DFT (PBE) run on AlAs2Ga3PSb (No. 6) finished: Ga3AlAs3Sb–Ga3AlP3Sb mixing energy (R3m endmembers as reference) = 0.935 meV/atom